{"formula": "Cs3LuV2O8 (cesium lutetium vanadium oxide)", "sg": "P-3m1", "xc": "PBE+U", "largest spin moment on one atom [μB]": 0.000}
{"formula": "MnPS3", "case": "2D form, +0.75% in-plane biaxial strain", "xc": "PBE", "largest spin moment on one atom [μB]": 4.221, "energy relative to the unstrained cell [meV/atom]": 0.632, "mean in-plane stress, positive in tension [N/m]": 0.601}
{"formula": "Sr3MnGaO6 (strontium manganese gallium oxide)", "sg": "C2/c", "xc": "r2SCAN", "largest spin moment on one atom [μB]": 3.700}
{"formula": "La2FeAlO6 (lanthanum iron aluminum oxide)", "sg": "P4/mmm", "xc": "WC", "remark": "doubtful", "largest spin moment on one atom [μB]": 2.199}